| crystal | symmetry | case | theory | remark | result |
|---|---|---|---|---|---|
| ferroelectric orthorhombic HfO2 | - | (Ti_Hf + C_O) complex, charge +1, spin 1/2, on the O site with 3 Hf at a mean 2.10 Å, about C1 symmetry, nucleus: O with 3 Hf at 2.04 to 2.12 Å, 2.64 Å from the atom with the most spin | hybrid DFT (HSE06) | this charge is never the stable one; the electron may be partly the host's own | net p spin on the atom (in its PAW sphere) 0.018 electrons |
| HfSiO4 | I41/amd, no. 141 | (H_i + P_Si) complex, charge -1, spin 1/2, about C1 symmetry, nucleus: Hf with 8 O at 2.09 to 2.33 Å, 3.76 Å from the atom with the most spin | r²SCAN on HSE06 geometries | this charge is never the stable one | net spin on the atom (in its Voronoi cell) 0.034 electrons |
| free-standing HfO2 slab (parent phase: monoclinic P21/c, orientation: (001), cation layers: 6) | - | dopants in the second cation layer: 2 Al for Hf and 1 O vacancy in a bare 2×1 cell of 53 Å² | r²SCAN+rVV10 | not checked against measurements | mean effective coordination number of Al 4.1; shortest distance from Al to O vacancy 3.59 Å |
| gaseous CoHCl2I | - | - | PBE0-D3(BJ)//ωB97X-D3(BJ) | spin-contaminated; a species has a lower, rearranged form | energy of the quartet relative to the doublet 5.2 kJ/mol |